| Crystal | Space group | Functional | Remark | B0 [GPa] |
|---|---|---|---|---|
| CdCu2O4 | Fd-3m | SevenNet-0 (machine-learned potential) | - | 151 |
| Cu2Mn2AsSb | P4mm | PET-OMat-S (machine-learned potential) | not the ground state | 106 |
| Pb3Si4Ge7 | Cm | PET-OMat-S (machine-learned potential) | - | 50 |
| C6Ta5 | P63/mcm | SevenNet-0 (machine-learned potential) | - | 256 |
| BaS3Ta | P63/mmc | DFT (PBEsol) | - | 57 |
| ordered Sc0.4In0.2Al0.4N | R-3m | PET-MAD-S 1.6+D3(BJ) (machine-learned potential) | - | 227 |
| GeRuSi3W | P4mm | SevenNet-l3i5 (machine-learned potential) | - | 235 |
| AlGeHSr | P3m1 | DFT (PBEsol) | - | 52 |